Computed values

ωB97M-V//r2SCAN+rVV10 gives the reaction O-H* + O-Si(OEt)3* → (O)2Si(OEt)2* + EtOH (later ligand exchange; following O-H* + Si(OEt)4 → O-Si(OEt)3* + EtOH; the grafted Si is bonded to one O of the surface) on amorphous SiO₂ with 4.1 OH/nm² (surface cell area 1.45 nm²) (remark: not checked against measurements; one patch of a glass that a learned potential made) a reaction energy (to the separated products) of 0.97 eV, a reaction energy (to the separated products, at the best site found) of 0.73 eV, a reaction energy (to the adsorbed products, before desorption) of 0.50 eV and a desorption energy of the gaseous product of 0.47 eV.
rev-vdW-DF2 gives the band of the bend of OH bonded to Hf (one mode per cell) at the reacting site before the step O-H* + SiMe2(NMe2)2 → O-SiMe2(NMe2)* + HNMe2 on hydroxylated monoclinic HfO2(-111), with 2.3 terminal OH and 2.3 bridging OH per nm² (1.3 nm² cell) (remark: such values missed their lab check in r2SCAN+rVV10) a harmonic wavenumber of 679 cm-1.